| Formula | Space group | System | Method | Result |
|---|---|---|---|---|
| Y$_6$Pd$_2$LiAg$_3$ | I4mm, No. 107 | - | r²SCAN | electronic DOS in a window of about ±0.4 eV centered on the Fermi energy 0.687 states/eV per atom |
| ZrPtNi4 | F-43m | at 2.5 GPa | EAM (force field) | softest optical mode frequency at q = 0 (negative if unstable) 99.83 cm-1 |